Calculated properties

Al₆AsN₄P (Cm, No. 8) / PBEsol / harmonic average of the effective mass of holes over crystal directions: 0.985 m0 / shear modulus (VRH average): 76.50 GPa / Young's modulus (Voigt–Reuss–Hill average): 195.7 GPa / maximum zone-centre phonon frequency ω_max of the modelled cell: 674.8 cm⁻¹ / ΔH_mix relative to Al₃N₂P (Cmc21) and Al₃N₂As (Cmc21): 1.642 meV atom⁻¹ / VRH Poisson's ratio: 0.279
H₃NaO₂ (Pbca, No. 61) / r2SCAN+D3(BJ)-ATM (remark: doubtful) / harmonic average of the effective mass of holes over crystal directions: 6.930 m0
HfTiS4 (C2/m) / SCAN+rVV10 / harmonic average of the effective mass of holes over crystal directions: 0.300 m0
Ba₂SnTe₃ (P-3m1, No. 164) / PBEsol / harmonic average of the effective mass of holes over crystal directions: 0.625 m0 / shear modulus (VRH average): 18.84 GPa / Young's modulus (Voigt–Reuss–Hill average): 48.10 GPa / C11: 58.67 GPa / C12: 17.49 GPa
Al₆As₅P (Cm, No. 8) / PBEsol / harmonic average of the effective mass of holes over crystal directions: 0.250 m0 / shear modulus (VRH average): 40.25 GPa / Young's modulus (Voigt–Reuss–Hill average): 102.4 GPa / VRH Poisson's ratio: 0.272 / estimated Vickers hardness (empirical correlation): 6.078 GPa
ordered Zn₀.₅Cd₀.₅N₆ (P1, No. 1) / SOGGA / harmonic average of the effective mass of holes over crystal directions: 2.936 m0
At₂Pb (R-3m, No. 166) / LDA / harmonic average of the effective mass of holes over crystal directions: 0.562 m0
S₆Sn₂Zr (P-31m, No. 162), sheet, 1 layer / mTASK (remark: doubtful) / harmonic average of the effective mass of holes over crystal directions: 0.578 m0
ordered Al₀.₂₅In₀.₇₅O (Amm2, No. 38) / r2SCAN (remark: doubtful) / harmonic average of the effective mass of holes over crystal directions: 0.645 m0
Ac₂CsF₇ (Cmmm, No. 65) / PBEsol (remark: doubtful) / harmonic average of the effective mass of holes over crystal directions: 1.628 m0
LiS (Fmmm, No. 69) / HSE06 / harmonic average of the effective mass of holes over crystal directions: 0.763 m0
SnSi5N8 (F-43m) / PBEsol / harmonic average of the effective mass of holes over crystal directions: 0.868 m0 / shear modulus (VRH average): 184.1 GPa / Young's modulus (Voigt–Reuss–Hill average): 451.6 GPa / maximum zone-centre phonon frequency ω_max of the modelled cell: 1025 cm⁻¹ / ΔH_mix relative to Si₃N₄ (Fd-3m) and Sn₃N₄ (Fd-3m): 73.87 meV atom⁻¹ / VRH Poisson's ratio: 0.227
InS (R-3m, No. 166), sheet, 2 layers / OFR2 / harmonic average of the effective mass of holes over crystal directions: 5.048 m0
ordered InTe₀.₅Se₀.₅ (P-3m1, No. 164), sheet, 2 layers / r2SCAN+rVV10 / harmonic average of the effective mass of holes over crystal directions: 1.797 m0
I₄MoOTl (C2, No. 5) / r2SCAN+rVV10 (remark: not the ground state) / harmonic average of the effective mass of holes over crystal directions: 0.664 m0 / max. atomic spin moment ms: 0.472 Bohr magnetons
H₂INa (P2₁/m, No. 11) / rev-vdW-DF2 (remark: doubtful) / harmonic average of the effective mass of holes over crystal directions: 1.295 m0